DFT results

## Ba2Rh5B4 [Fddd], (113) surface
DFT-r2SCAN results
vacuum work function: 2.42 eV